At the HSE06 level, Pb substituting for Cd in Cd2GeAs4 [Pnma] (1 in 8) (remark: doubtful: it includes the strain energy of another functional's geometry) shows a substitution energy E_sub of 0.92 eV. According to MACE-MPA-0 (machine-learned potential), monoclinic Rh4CoNi5 (100) [C2/m, #12] (slab thickness = 12.8 Å) has a surface energy of 2.26 J/m^2. According to LDA, neutral Zn on the Al site (ZnAl) in trigonal Mg3ZnAl3Ge2 [P31m, #157] (supercell of 27 atoms) has a density of electronic states g(E) within roughly 0.4 eV on either side of the Fermi level of 0.274 states/eV per atom. According to r2SCAN, Cd incorporated on the In sublattice (CdIn) in tetragonal In2GaAlTe4 [I-42m, #121] (substitution level 1/8) (remark: doubtful: the cell's symmetry or starting geometry may have kept it from a lower structure) has a substitution energy E_sub of 0.73 eV.